| compound | symmetry | system | method | remark | result |
|---|---|---|---|---|---|
| rhombohedral Ti-Al compound Ti$_{7}$Al$_{6}$ | R$\bar{3}$m | neutral V$_\text{Ti}$ (15-fold site), Al-rich limit, 52-atom supercell | DFT (PBEsol) | - | defect formation energy 3.07 eV |
| rhombohedral potassium beryllium phosphide K$_{4}$BeP$_{2}$ | R$\bar{3}$m | Sb$_\text{P}$, substitution level 1/14 | EV93 | - | calculated maximum bandgap in the neighbourhood of the Fermi energy 1.746 eV; calculated energy gap between occupied and unoccupied states 1.746 eV |
| monoclinic HfTi$_{3}$C$_{2}$Si$_{2}$ | Pm | neutral V$_\text{Si}$ (10-fold site), 32-atom supercell, referenced to the pure elements | r2SCAN+SOC | doubtful: it includes the strain energy of another functional's geometry | defect formation energy 0.89 eV |
| Sc2ZrCo3 | P-3m1 | neutral Sc vacancy (site 1 of 3), 36-atom cell, from the pure elements | DFT (PBEsol) | - | defect formation energy 3.16 eV |